Simulation summary

Compound, Symmetry, Case, Functional, Remark, Result
BiSnCa2O6, "R3, rhombohedral", "neutral Sn_Ca center (site 1 of 2), supercell of 30 atoms", LDA, "doubtful: the average over energy may be far from the value at the Fermi level itself, and can even change the other way", density of states within about 0.4 eV of the Fermi level 0.092 states/eV per atom
Fe9Nb2Zr, "R-3m, rhombohedral", -, PBEsol, -, density of states within about 0.4 eV of the Fermi level 1.233 states/eV per atom; spin polarisation near the Fermi level -11.18 %; largest spin moment on one atom 1.525 μB
InCu2BaSeS3, "Cm, monoclinic", -, PBEsol, -, density of states within about 0.4 eV of the Fermi level 0.323 states/eV per atom; energy of mixing from BaCu2InS4 and BaCu2InSe4 in the I-42m structure 4.753 meV/atom
GaCo3Hf3, "Cmcm, orthorhombic", "Si_Ga center, on 1 of 6 sublattice sites", BEEF-vdW, -, density of states within about 0.4 eV of the Fermi level 0.854 states/eV per atom
RuKO3, "R-3m, rhombohedral", -, rSCAN, -, density of states within about 0.4 eV of the Fermi level 0.375 states/eV per atom
SnTa2, "I4/mmm, tetragonal", -, r2SCAN+SOC, -, density of states within about 0.4 eV of the Fermi level 0.418 states/eV per atom
Al5ZrSc2, "I4/mmm, tetragonal", "neutral Zr_i center, supercell of 32 atoms", HSE06, -, density of states within about 0.4 eV of the Fermi level 0.446 states/eV per atom
Ca3NTe, "R-3m, rhombohedral", -, vdW-DF-C09, -, density of states within about 0.4 eV of the Fermi level 0.437 states/eV per atom
MoInO4, C2/c, -, r²SCAN, -, density of states within about 0.4 eV of the Fermi level 0.417 states/eV per atom
NiCo6Ge4, "P3m1, trigonal", "neutral V_Ge center (next to 10 Co), supercell of 33 atoms", PBEsol, -, density of states within about 0.4 eV of the Fermi level 1.116 states/eV per atom; spin polarisation near the Fermi level -37.58 %; net spin moment of the cell 13.66 μB; largest spin moment on one atom 1.331 μB
V6AlSn, Pm-3, "In substituting for Al, 1 in 4", HSE06, -, density of states within about 0.4 eV of the Fermi level 0.808 states/eV per atom
La3CrAl3Ge2, P31m, -, HSE06, -, density of states within about 0.4 eV of the Fermi level 0.281 states/eV per atom; spin polarisation near the Fermi level -4.30 %; largest spin moment on one atom 3.652 μB